Relaxed structures from a DFT study of WF6 adsorbed on Ge(110), with one H on each top Ge atom

They can include metastable forms and reference structures, such as a clean host or a free molecule. Learned potentials proposed many of the starting structures, and made any amorphous part.

A slab (F6Ge60H24W), relaxed in r2SCAN+rVV10 with the first 24 atoms held:
91
Lattice="11.9997 0 0 0 11.3135 0 0 0 31" pbc="T T F"
H 2 0.518 5
H 6 0.518 5
H 10 0.518 5
H 0 3.724 5
H 4 3.724 5
H 8 3.724 5
H 2 6.175 5
H 6 6.175 5
H 10 6.175 5
H 0 9.381 5
H 4 9.381 5
H 8 9.381 5
Ge 2 1.414 6.253
Ge 6 1.414 6.253
Ge 10 1.414 6.253
Ge 0 2.828 6.253
Ge 4 2.828 6.253
Ge 8 2.828 6.253
Ge 2 7.071 6.253
Ge 6 7.071 6.253
Ge 10 7.071 6.253
Ge 0 8.485 6.253
Ge 4 8.485 6.253
Ge 8 8.485 6.253
Ge 2.001 0 8.233
Ge 6 0 8.234
Ge 10 0 8.234
Ge 0 4.242 8.233
Ge 4 4.242 8.234
Ge 8 4.242 8.234
Ge 2 5.655 8.233
Ge 6 5.655 8.232
Ge 10 5.655 8.232
Ge 0 9.9 8.233
Ge 4 9.9 8.232
Ge 8 9.9 8.232
Ge 2.001 1.414 10.226
Ge 6.001 1.411 10.228
Ge 9.998 1.412 10.228
Ge 0 2.828 10.226
Ge 4.002 2.83 10.228
Ge 7.999 2.83 10.228
Ge 2 7.069 10.226
Ge 6 7.069 10.223
Ge 10 7.069 10.223
Ge 0 8.486 10.226
Ge 4 8.486 10.223
Ge 8 8.485 10.223
Ge 2.001 0 12.218
Ge 0 4.241 12.218
Ge 4.003 4.244 12.222
Ge 7.999 4.245 12.222
Ge 2 5.655 12.219
Ge 6 5.664 12.222
Ge 10.001 5.656 12.215
Ge 0 9.9 12.219
Ge 4 9.898 12.216
Ge 8 9.89 12.221
Ge 6.002 11.309 12.222
Ge 9.998 11.311 12.222
Ge 2.001 1.429 14.191
Ge 6.002 1.426 14.195
Ge 9.998 1.429 14.194
Ge 0 2.811 14.191
Ge 4.002 2.812 14.194
Ge 7.999 2.815 14.195
Ge 2 7.086 14.189
Ge 5.993 7.092 14.2
Ge 10.007 7.078 14.191
Ge 0.001 8.469 14.189
Ge 3.994 8.476 14.192
Ge 8.007 8.462 14.199
H 2.001 0.532 15.443
H 6.003 0.528 15.447
H 9.998 0.533 15.447
H 0 3.709 15.443
H 4.003 3.707 15.447
H 7.999 3.712 15.447
H 2.001 6.19 15.443
H 5.974 6.169 15.432
H 10.026 6.169 15.432
H -0.001 9.364 15.443
H 3.975 9.384 15.433
H 8.027 9.384 15.432
F 8.025 6.962 17.209
F 5.983 8.58 17.218
F 5.88 6.35 18.543
W 7.025 7.79 18.522
F 8.171 9.23 18.464
F 8.067 7.001 19.818
F 6.024 8.617 19.827

A slab (F6Ge60H24W), relaxed in r2SCAN+rVV10 with the first 24 atoms held:
91
Lattice="11.9997 0 0 0 11.3135 0 0 0 31" pbc="T T F"
H 2 0.518 5
H 6 0.518 5
H 10 0.518 5
H 0 3.724 5
H 4 3.724 5
H 8 3.724 5
H 2 6.175 5
H 6 6.175 5
H 10 6.175 5
H 0 9.381 5
H 4 9.381 5
H 8 9.381 5
Ge 2 1.414 6.253
Ge 6 1.414 6.253
Ge 10 1.414 6.253
Ge 0 2.828 6.253
Ge 4 2.828 6.253
Ge 8 2.828 6.253
Ge 2 7.071 6.253
Ge 6 7.071 6.253
Ge 10 7.071 6.253
Ge 0 8.485 6.253
Ge 4 8.485 6.253
Ge 8 8.485 6.253
Ge 2 0 8.234
Ge 5.999 0 8.234
Ge 9.999 0 8.233
Ge 0 4.242 8.233
Ge 4 4.242 8.233
Ge 7.999 4.242 8.234
Ge 2 5.656 8.232
Ge 5.999 5.655 8.232
Ge 10 5.656 8.233
Ge -0.001 9.9 8.233
Ge 4 9.9 8.233
Ge 8 9.9 8.232
Ge 2.001 1.412 10.228
Ge 5.998 1.411 10.228
Ge 9.998 1.414 10.226
Ge 0 2.828 10.226
Ge 4 2.831 10.228
Ge 7.997 2.83 10.228
Ge 1.999 7.07 10.223
Ge 5.999 7.07 10.222
Ge 9.999 7.07 10.226
Ge -0.001 8.487 10.226
Ge 3.999 8.486 10.225
Ge 7.999 8.487 10.223
Ge 9.998 0.001 12.219
Ge -0.001 4.242 12.218
Ge 4 4.247 12.221
Ge 7.996 4.245 12.222
Ge 1.998 5.658 12.216
Ge 5.999 5.665 12.219
Ge 9.998 5.656 12.219
Ge 3.999 9.891 12.224
Ge 7.999 9.899 12.216
Ge 11.998 9.901 12.22
Ge 2.001 11.311 12.223
Ge 5.997 11.31 12.223
Ge 2 1.431 14.193
Ge 5.997 1.428 14.195
Ge 9.997 1.431 14.191
Ge 4 2.817 14.194
Ge 7.996 2.814 14.194
Ge 11.998 2.813 14.191
Ge 1.991 7.079 14.192
Ge 6.005 7.091 14.197
Ge 9.998 7.086 14.19
Ge 3.992 8.463 14.203
Ge 8.004 8.476 14.191
Ge 11.998 8.47 14.19
H 2 0.537 15.447
H 5.997 0.531 15.448
H 9.998 0.534 15.444
H 4 3.714 15.447
H 7.995 3.71 15.447
H 11.998 3.711 15.443
H 1.97 6.169 15.432
H 6.025 6.165 15.426
H 9.997 6.191 15.443
H 3.976 9.382 15.438
H 8.02 9.384 15.433
H 11.998 9.365 15.443
F 3.969 6.953 17.212
F 6.037 8.537 17.232
F 6.191 6.185 18.323
W 5.075 7.635 18.525
F 3.957 9.087 18.692
F 4.11 6.735 19.808
F 6.182 8.316 19.828

A slab (F6Ge60H24W), relaxed in r2SCAN+rVV10 with the first 24 atoms held:
91
Lattice="11.9997 0 0 0 11.3135 0 0 0 31" pbc="T T F"
H 2 0.518 5
H 6 0.518 5
H 10 0.518 5
H 0 3.724 5
H 4 3.724 5
H 8 3.724 5
H 2 6.175 5
H 6 6.175 5
H 10 6.175 5
H 0 9.381 5
H 4 9.381 5
H 8 9.381 5
Ge 2 1.414 6.253
Ge 6 1.414 6.253
Ge 10 1.414 6.253
Ge 0 2.828 6.253
Ge 4 2.828 6.253
Ge 8 2.828 6.253
Ge 2 7.071 6.253
Ge 6 7.071 6.253
Ge 10 7.071 6.253
Ge 0 8.485 6.253
Ge 4 8.485 6.253
Ge 8 8.485 6.253
Ge 2 -0.001 8.232
Ge 6 0 8.234
Ge 10 0 8.234
Ge -0.001 4.243 8.233
Ge 4 4.243 8.233
Ge 8 4.242 8.233
Ge 2 5.656 8.233
Ge 6 5.656 8.233
Ge 9.999 5.656 8.233
Ge -0.001 9.9 8.232
Ge 4 9.9 8.232
Ge 8 9.9 8.234
Ge 1.999 1.414 10.222
Ge 5.999 1.414 10.227
Ge 10 1.414 10.227
Ge 0 2.831 10.227
Ge 3.999 2.831 10.227
Ge 7.999 2.829 10.226
Ge 1.999 7.068 10.226
Ge 6 7.068 10.226
Ge 9.999 7.068 10.226
Ge -0.001 8.484 10.222
Ge 4 8.484 10.223
Ge 7.999 8.486 10.226
Ge 5.998 -0.001 12.22
Ge 10 0 12.22
Ge 0.001 4.244 12.222
Ge 3.997 4.244 12.222
Ge 7.999 4.24 12.222
Ge 1.999 5.663 12.227
Ge 5.999 5.655 12.22
Ge 9.999 5.655 12.22
Ge 3.999 9.897 12.216
Ge 7.999 9.899 12.22
Ge 11.998 9.897 12.214
Ge 1.999 11.311 12.211
Ge 1.999 1.427 14.181
Ge 5.997 1.426 14.194
Ge 10.001 1.426 14.194
Ge 0 2.81 14.192
Ge 3.998 2.81 14.192
Ge 7.999 2.808 14.194
Ge 1.998 7.094 14.203
Ge 5.998 7.086 14.191
Ge 9.998 7.086 14.19
Ge 4.001 8.474 14.191
Ge 7.999 8.47 14.191
Ge 11.995 8.473 14.189
H 2 0.522 15.425
H 5.994 0.529 15.447
H 10.004 0.528 15.446
H 0.005 3.704 15.446
H 3.993 3.704 15.447
H 7.999 3.706 15.445
H 1.998 6.19 15.449
H 5.997 6.19 15.444
H 10 6.19 15.444
H 4.022 9.385 15.432
H 7.999 9.366 15.444
H 11.971 9.387 15.428
F 1.973 8.687 17.24
F 0.661 10.917 17.541
F 3.266 10.918 17.591
W 1.946 10.023 18.514
F 0.625 9.121 19.424
F 3.229 9.124 19.48
F 1.919 0.047 19.777
